[Co(C2H8N2)(H2O)4]³⁺(aq) ⇌ [Co(C2H8N2)(OH)(H2O)3]²⁺(aq) + H⁺(aq), ligand, in any protonation state: ethylenediamine by r2SCAN-D4/SMD//B3LYP-D4 with 12 explicit outer waters (remark: the same calculation in ωB97M-V/SMD missed its lab check; the method's mean absolute error on like measurements is 2.6 log units) → pKa at 25 °C 2.5
the aqueous equilibrium [Ta(C2H3O2)2(OH)3] + H2O ⇌ [TaO(C2H3O2)2(OH)2(H2O)]⁻ + H⁺, ligand, in any protonation state: acetate by PBE0-D3(BJ)/SMD//B3LYP-D4 with 12 explicit outer waters (remark: the same calculation in ωB97M-V/SMD missed its lab check; the method's mean absolute error on like measurements is 2.2 log units) → pKa at 25 °C 0.4
dissociation of [Bi(C6H5O2)(H2O)7]²⁺ into [Bi(C6H4O2)(H2O)3]⁺, H⁺ and 4 H2O in water, ligand, in any protonation state: catecholate by r2SCAN-D4/SMD//B3LYP-D4 with 12 explicit outer waters (remark: the same calculation in ωB97M-V/SMD missed its lab check; the method's mean absolute error on like measurements is 2.6 log units) → pKa at 25 °C -4.6
acid dissociation [Cd(C3H2O4)(H2O)6] ⇌ [Cd(C3H2O4)(OH)(H2O)4]⁻ + H2O + H⁺ in aqueous solution, ligand, in any protonation state: malonate by r2SCAN-D4/SMD//B3LYP-D4 with 12 explicit outer waters (remark: the same calculation in ωB97M-V/SMD missed its lab check; the method's mean absolute error on like measurements is 2.6 log units) → pKa at 25 °C 6.2
acid dissociation [MoO2(C3H3O4)2(H2O)] ⇌ [MoO2(C3H2O4)(C3H3O4)(H2O)]⁻ + H⁺ in water, ligand, in any protonation state: malonate by PBE0-D3(BJ)/SMD//B3LYP-D4 with 12 explicit outer waters (remark: the same calculation in ωB97M-V/SMD missed its lab check; the method's mean absolute error on like measurements is 2.2 log units; a species often fell apart among outer waters) → pKa at 25 °C 1.5
aqueous equilibrium [Co(C10H12N2O8)(H2O)]²⁻ ⇌ [Co(C10H12N2O8)(OH)]³⁻ + H⁺, ligand, in any protonation state: ethylenediaminetetraacetate by PBE0-D3(BJ)/SMD//B3LYP-D4 with no outer waters and a literature proton hydration energy (remark: the same calculation in ωB97M-V/SMD missed its lab check; the method's mean absolute error on like measurements is 4.1 log units) → pKa at 25 °C 19.3
acid dissociation [Au(C3H3O4)(H2O)] ⇌ [Au(C3H3O4)(OH)]⁻ + H⁺ in water, ligand, in any protonation state: malonate by ωB97M-V/C-PCM//B3LYP-D4 with no outer waters and a literature proton hydration energy (remark: the same calculation in ωB97M-V/SMD missed its lab check) → pKa at 25 °C 3.2
acid dissociation [Mg(C2H6O7P2)(H2O)4] ⇌ [Mg(C2H5O7P2)(H2O)4]⁻ + H⁺ in water, ligand, in any protonation state: 1-hydroxyethane-1,1-diphosphonate by ωB97M-V/SMD//B3LYP-D4 with 12 explicit outer waters (remark: this method missed its lab check; the method's mean absolute error on like measurements is 1.6 log units) → pKa at 25 °C 7.1, standard Gibbs energy of reaction at 25 °C 40.5 kJ/mol
dissociation of [Sc(C4H4O6)(H2O)4]⁺ into [Sc(C4H3O6)(H2O)4] and H⁺ in aqueous solution, ligand, in any protonation state: L-tartrate by LC-ωPBE-D3(BJ)/SMD//B3LYP-D4 with no outer waters and a literature proton hydration energy (remark: the same calculation in ωB97M-V/SMD missed its lab check; the method's mean absolute error on like measurements is 4.1 log units) → pKa at 25 °C 5.1
[Ru(C2H7NO)2(H2O)2]³⁺(aq) ⇌ [Ru(C2H6NO)(C2H7NO)(H2O)2]²⁺(aq) + H⁺(aq), ligand, in any protonation state: ethanolamine by LC-ωPBE-D3(BJ)/SMD//B3LYP-D4 with no outer waters and a literature proton hydration energy (remark: the same calculation in ωB97M-V/SMD missed its lab check; the method's mean absolute error on like measurements is 4.1 log units) → pKa at 25 °C -2.9
acid–base equilibrium [Cr(C3H3O4)(H2O)4]²⁺ ⇌ H⁺ + [Cr(C3H2O4)(H2O)4]⁺ in aqueous medium, ligand, in any protonation state: malonate by ωB97M-V/SMD//B3LYP-D4 with 12 explicit outer waters (remark: this method missed its lab check; the method's mean absolute error on like measurements is 1.6 log units) → pKa at 25 °C -1.4, standard Gibbs energy of reaction at 25 °C -8.2 kJ/mol
[Ce(H3SiO4)(H2O)7]³⁺(aq) ⇌ [Ce(H3SiO4)(OH)(H2O)6]²⁺(aq) + H⁺(aq), ligand, in any protonation state: silicate by PBE0-D3(BJ)/SMD//B3LYP-D4 with no outer waters and a literature proton hydration energy (remark: the same calculation in ωB97M-V/SMD missed its lab check; the method's mean absolute error on like measurements is 4.1 log units) → pKa at 25 °C -1.6
reaction of [TiO(H3SiO4)2(H2O)2] with H2O in water to give [Ti(H3SiO4)2(OH)3(H2O)]⁻ and H⁺, ligand, in any protonation state: silicate by PBE0-D3(BJ)/SMD//B3LYP-D4 with 12 explicit outer waters (remark: the same calculation in ωB97M-V/SMD missed its lab check; the method's mean absolute error on like measurements is 2.2 log units) → pKa at 25 °C 8.9
acid–base equilibrium [Cr(H3SiO4)(H2O)5]²⁺ ⇌ H⁺ + [Cr(H3SiO4)(OH)(H2O)4]⁺ in aqueous medium, ligand, in any protonation state: silicate by r2SCAN-D4/SMD//B3LYP-D4 with 12 explicit outer waters (remark: the same calculation in ωB97M-V/SMD missed its lab check; the method's mean absolute error on like measurements is 2.6 log units) → pKa at 25 °C -0.8
dissociation of [Hg(HSO4)(H2O)5]⁺ into [Hg(SO4)(H2O)5] and H⁺ in aqueous solution, ligand, in any protonation state: sulfate by ωB97M-V/SMD//B3LYP-D4 with no outer waters and a literature proton hydration energy (remark: this method missed its lab check; the method's mean absolute error on like measurements is 4.1 log units) → pKa at 25 °C -3.3, standard Gibbs energy of reaction at 25 °C -18.6 kJ/mol
dissociation of [Au(C2H3N3)(H2O)]⁺ into [Au(C2H3N3)(OH)] and H⁺ in aqueous solution, ligand, in any protonation state: 1,2,4-triazole by PBE0-D3(BJ)/SMD//B3LYP-D4 with no outer waters and a literature proton hydration energy (remark: the same calculation in ωB97M-V/SMD missed its lab check; the method's mean absolute error on like measurements is 4.1 log units) → pKa at 25 °C 5.0
reaction of [Ca(C4H4O6)(H2O)5] with H2O in water to give [Ca(C4H4O6)(OH)(H2O)5]⁻ and H⁺, ligand, in any protonation state: L-tartrate by ωB97M-V/SMD//B3LYP-D4 with 12 explicit outer waters (remark: this method missed its lab check; the method's mean absolute error on like measurements is 1.6 log units) → pKa at 25 °C 14.0, standard Gibbs energy of reaction at 25 °C 79.9 kJ/mol
H⁺-releasing reaction of aqueous [As(C2O4)(OH)4]⁻ to [AsO2(C2O4)(OH)]²⁻ + H2O + H⁺, ligand, in any protonation state: oxalate by ωB97M-V/SMD//B3LYP-D4 with no outer waters and a literature proton hydration energy (remark: this method missed its lab check; the method's mean absolute error on like measurements is 4.1 log units) → pKa at 25 °C 10.1, standard Gibbs energy of reaction at 25 °C 57.6 kJ/mol
the aqueous equilibrium [Cr(C3H2O4)(H2O)4]⁺ ⇌ [Cr(C3H2O4)(OH)(H2O)3] + H⁺, ligand, in any protonation state: malonate by ωB97M-V/SMD//B3LYP-D4 with 12 explicit outer waters (remark: this method missed its lab check; the method's mean absolute error on like measurements is 1.6 log units) → pKa at 25 °C 6.5, standard Gibbs energy of reaction at 25 °C 36.9 kJ/mol
formation of neutral [Fe(C3H2O4)(H2O)4] plus H2O and H⁺ from the [Fe(C3H3O4)(H2O)5]⁺ cation in water, ligand, in any protonation state: malonate by ωB97M-V/SMD//B3LYP-D4 with no outer waters and a literature proton hydration energy (remark: this method missed its lab check; the method's mean absolute error on like measurements is 4.1 log units) → pKa at 25 °C 0.0, standard Gibbs energy of reaction at 25 °C -0.1 kJ/mol
acid–base equilibrium [Sc(C2HO4)(H2O)5]²⁺ ⇌ H⁺ + [Sc(C2O4)(H2O)5]⁺ in aqueous medium, ligand, in any protonation state: oxalate by r2SCAN-D4/SMD//B3LYP-D4 with no outer waters and a literature proton hydration energy (remark: the same calculation in ωB97M-V/SMD missed its lab check; the method's mean absolute error on like measurements is 4.0 log units) → pKa at 25 °C -4.9
aqueous-phase reaction Ba(C6H6O7)(H2O)8 → Ba(C6H5O7)(H2O)5⁻ + 3 H2O + H⁺, ligand, in any protonation state: citrate by LC-ωPBE-D3(BJ)/SMD//B3LYP-D4 with no outer waters and a literature proton hydration energy (remark: the same calculation in ωB97M-V/SMD missed its lab check; the method's mean absolute error on like measurements is 4.1 log units) → pKa at 25 °C 1.2
Bi(C2O4)(H2O)6+ = Bi(C2O4)(OH)(H2O)3 + 2 H2O + H+ (aqueous), ligand, in any protonation state: oxalate by LC-ωPBE-D3(BJ)/SMD//B3LYP-D4 with no outer waters and a literature proton hydration energy (remark: the same calculation in ωB97M-V/SMD missed its lab check; the method's mean absolute error on like measurements is 4.1 log units) → pKa at 25 °C -0.5
[Fe(C3H4N2)2(H2O)4]³⁺(aq) ⇌ [Fe(C3H4N2)2(OH)(H2O)3]²⁺(aq) + H⁺(aq), ligand, in any protonation state: pyrazole by ωB97M-V/SMD//B3LYP-D4 with 12 explicit outer waters (remark: this method missed its lab check; the method's mean absolute error on like measurements is 1.6 log units) → pKa at 25 °C 0.8, standard Gibbs energy of reaction at 25 °C 4.5 kJ/mol
aqueous equilibrium [Cd(C6H6O7)(H2O)3] + 2 H2O ⇌ [Cd(C6H5O7)(H2O)5]⁻ + H⁺, ligand, in any protonation state: citrate by ωB97M-V/SMD//B3LYP-D4 with no outer waters and a literature proton hydration energy (remark: this method missed its lab check; the method's mean absolute error on like measurements is 4.1 log units) → pKa at 25 °C 5.7, standard Gibbs energy of reaction at 25 °C 32.3 kJ/mol
acid dissociation [TaF2(OH)3(H2O)] ⇌ [TaOF2(OH)2(H2O)]⁻ + H⁺ in water by ωB97M-V/SMD//B3LYP-D4 with 12 explicit outer waters plus a DLPNO-CCSD(T) correction found without them (remark: the same calculation in ωB97M-V/SMD missed its lab check; the method's mean absolute error on like measurements is 1.9 log units) → pKa at 25 °C 0.0
acid–base equilibrium [Co(C2H3N3)2(H2O)4]²⁺ ⇌ H⁺ + [Co(C2H2N3)(C2H3N3)(H2O)4]⁺ in aqueous medium, ligand, in any protonation state: 1,2,4-triazole by ωB97M-V/SMD//B3LYP-D4 with 12 explicit outer waters (remark: this method missed its lab check; the method's mean absolute error on like measurements is 1.6 log units) → pKa at 25 °C 8.4, standard Gibbs energy of reaction at 25 °C 48.0 kJ/mol
aqueous dissociation ([Sc(HSO4)(H2O)6]^2+ = [Sc(SO4)(H2O)5]^+ + H2O + H^+), ligand, in any protonation state: sulfate by ωB97M-V/SMD//B3LYP-D4 with 12 explicit outer waters plus a DLPNO-CCSD(T) correction found without them (remark: the same calculation in ωB97M-V/SMD missed its lab check; the method's mean absolute error on like measurements is 1.9 log units) → pKa at 25 °C -4.9
[In(C3H4N2)2(H2O)4]³⁺(aq) ⇌ [In(C3H4N2)2(OH)(H2O)3]²⁺(aq) + H⁺(aq), ligand, in any protonation state: imidazole by ωB97M-V/SMD//B3LYP-D4 with 12 explicit outer waters (remark: this method missed its lab check; the method's mean absolute error on like measurements is 1.6 log units; a structure keeps a stray imaginary mode) → pKa at 25 °C 4.5, standard Gibbs energy of reaction at 25 °C 25.9 kJ/mol